formula & system & method & remark & reaction energy of ligand uptake [eV] \\
\hline
fluorinated m-ZrO$_2$($\bar{1}$11), F areal density 18.0 × 10¹⁴ cm⁻² & reaction Zr(dmae)* + F* + Hdmae(g) → Zr(dmae)2* + HF(g) (dmae = 2-dimethylaminoethoxide) at a top Zr atom (originally bonded to 6 F; already out on the surface, 6.4 Å from its lattice site), reconstructed surface, 1.33 nm² cell & ωB97M-V//r²SCAN+rVV10 & not checked against measurements; includes a rearrangement of the surface; the surface has many rebuilt forms, and lower ones may exist; the surface is metastable, as it has a lower form & -1.06 \\
five-coordinate site of α-AlF$_3$(01$\bar{1}$2) & reaction Al(N2H4)* + N2H4(g) → Al(N2H4)2* at a top Al atom (originally bonded to 5 F), 1.92 nm² surface cell & ωB97M-V//r²SCAN+rVV10 & not checked against measurements; a state may be metastable & -0.85 \\
α-PdCl2(110) & reaction Pd* + DME(g) → Pd(DME)* (DME = 1,2-dimethoxyethane) at a top Pd atom (originally bonded to 4 Cl), 1.55 nm² cell & RPBE//r²SCAN+rVV10 & not checked against measurements; a state may be metastable & 1.17 \\
surface-fluorinated α-Al$_2$O$_3$(0001), 10.2 F nm⁻² & reaction Al* + F* + HBr(g) → AlBr* + HF(g) at a top Al atom (originally bonded to 3 F and 3 O), reconstructed surface, 1.37 nm² cell & HSE06-D3(BJ)//r²SCAN+rVV10 & not checked against measurements; the surface has many rebuilt forms, and lower ones may exist & -0.26 \\
GaN(0001):Cl (3 Cl per 4 top Ga) & reaction Ga* + Cl* + C2H6(g) → Ga(C2H5)* + HCl(g) at a top Ga atom (originally bonded to 3 N and 2 Cl), 1.05 nm² surface cell & rev-vdW-DF2//r²SCAN+rVV10 & not checked against measurements; the polar slab has an unscreened field & 1.44 \\
Fe(110) with an adatom & reaction FeCl2* + CO(g) → FeCl2(CO)* at the added Fe atom (originally bonded to 4 Fe), 1.44 nm² cell & rev-vdW-DF2//r²SCAN+rVV10 & not checked against measurements; a ligand lies nearer to the terrace than to the adatom; a state may be metastable & -2.29 \\
CuCl2(001) & reaction Cu(tfac)* + Cl* + Htfac(g) → Cu(tfac)2* + HCl(g) (tfac = trifluoroacetylacetonate) at a top Cu atom (originally bonded to 4 Cl), 1.67 nm² cell & r²SCAN+rVV10 & not checked against measurements; a lower magnetic state may exist; a state is an ion pair, not a neutral adsorbed molecule; its electronic state is in doubt & 0.50 \\
HfF4(-111) & reaction Hf(CH3)* + F* + Al(CH3)3(g) → Hf(CH3)2* + AlF(CH3)2(g) at a top Hf atom (originally bonded to 6 F), 1.78 nm² cell & ωB97M-V//r²SCAN+rVV10 & not checked against measurements & 0.28 \\
fluorine-terminated rutile SnO$_2$(110) at 9.3 F nm⁻² & reaction Sn(dmae)* + F* + Hdmae(g) → Sn(dmae)2* + HF(g) (dmae = 2-dimethylaminoethoxide) at a top Sn atom (originally bonded to 5 O and 1 F), 1.29 nm² surface cell & HSE06-D3(BJ)//r²SCAN+rVV10 & not checked against measurements; a ligand is more a radical than an anion; a state may be metastable; its electronic state is in doubt; sensitive to the slab's thickness & 1.98 \\
MgCl2(10-14) & reaction Mg(tfac)* + Cl* + Htfac(g) → Mg(tfac)2* + HCl(g) (tfac = trifluoroacetylacetonate) at a top Mg atom (originally bonded to 5 Cl), 1.56 nm² cell & RPBE//r²SCAN+rVV10 & not checked against measurements & 0.73 \\
six-coordinated surface site of GaF$_3$(01$\bar{1}$2) & reaction Ga* + TMEDA(g) → Ga(TMEDA)* (TMEDA = tetramethylethylenediamine) at a top Ga atom (originally bonded to 6 F), 2.01 nm² surface cell & r²SCAN+rVV10 & not checked against measurements & -3.37 \\
bare (0001) surface of hexagonal La$_2$O$_3$ & reaction LaCl3(NH3)* + NH3(g) → LaCl3(NH3)2* at a top La atom (originally bonded to 6 O), 1.20 nm² surface cell & HSE06-D3(BJ)//r²SCAN+rVV10 & not checked against measurements; a state may be metastable & -0.42 \\
CuCl(110) & reaction Cu(N2H4)* + N2H4(g) → Cu(N2H4)2* at a top Cu atom (originally bonded to 3 Cl), 1.60 nm² cell & ωB97M-V//r²SCAN+rVV10 & not checked against measurements; the whole slab distorted, so it may not be the real surface & -1.18 \\
bare (110) surface of rutile TiO$_2$ & reaction Ti(SCH3)3* + CH3SH(g) → Ti(SCH3)4* + H* (on O) at a top Ti atom (originally bonded to 5 O), 1.15 nm² surface cell & RPBE//r²SCAN+rVV10 & not checked against measurements; a state may be metastable; sensitive to the slab's thickness & 0.43 \\
AgCl(100) & reaction Ag* + Cl* + HBr(g) → AgBr* + HCl(g) at a top Ag atom (originally bonded to 4 Cl), 1.81 nm² surface cell & RPBE//r²SCAN+rVV10 & not checked against measurements; the whole slab distorted, so it may not be the real surface & -0.13 \\
(100) surface of β-ZrF$_4$ with one ZrF$_4$ unit added & reaction Zr* + PEt3(g) → Zr(PEt3)* at the added Zr atom (originally bonded to 6 F), 1.54 nm² surface cell & RPBE//r²SCAN+rVV10 & not checked against measurements; a state may be metastable & -0.21 \\
ZnF2(110) & reaction Zn* + F* + Htfac(g) → Zn(tfac)* + HF(g) (tfac = trifluoroacetylacetonate) at a top Zn atom (originally bonded to 5 F), 1.65 nm² cell & rev-vdW-DF2//r²SCAN+rVV10 & not checked against measurements & -0.22 \\
bare CaO(100) & reaction Ca* + CH3OH(g) → Ca(OCH3)* + H* (on O) at a top Ca atom (originally bonded to 5 O), 1.37 nm² cell & r²SCAN+rVV10 & not checked against measurements & -1.12 \\
bare rutile GeO2(110) & reaction Ge(hfac)3* + Hhfac(g) → Ge(hfac)4* + H* (on O) at a top Ge atom (originally bonded to 5 O), 1.43 nm² cell & r²SCAN+rVV10 & not checked against measurements; a state may be metastable; crowded by its periodic images; sensitive to the slab's thickness & -0.27 \\
amorphous HfOF$_2$ model & reaction HfH2* + F* + H2(g) → HfH3* + HF(g) at a top Hf atom (originally bonded to 6 F), 1.39 nm² surface cell & r²SCAN+rVV10 & not checked against measurements; one site of one small amorphous model & 1.45 \\
CdF$_2$(111) & reaction CdI* + F* + SiI4(g) → CdI2* + SiFI3(g) at a top Cd atom (originally bonded to 7 F), 1.50 nm² surface cell & r²SCAN+rVV10 & not checked against measurements; a state may be metastable & -1.63 \\
amorphous HfF4 & reaction HfH3* + F* + SiH4(g) → HfH4* + SiH3F(g) at a top Hf atom (originally bonded to 6 F), 1.39 nm² cell & r²SCAN+rVV10 & not checked against measurements; includes a rearrangement of the surface; one site of one small amorphous model & 0.97 \\
chlorine-terminated m-HfO$_2$($\bar{1}$11) with a Cl surface density of 9.2 nm⁻² & reaction Hf(CH3COO)* + Cl* + CH3COOH(g) → Hf(CH3COO)2* + HCl(g) at a top Hf atom (originally bonded to 4 O and 3 Cl), 1.31 nm² surface cell & r²SCAN+rVV10 & not checked against measurements; includes the strain of a crowded layer; may include a rearrangement of the surface & -0.68 \\
bare bixbyite Y$_2$O$_3$(111) surface & reaction YCl3* + THF(g) → YCl3(THF)* at a top Y atom (originally bonded to 5 O), 1.94 nm² surface cell & HSE06-D3(BJ)//r²SCAN+rVV10 & not checked against measurements; a state may be metastable & -0.35 \\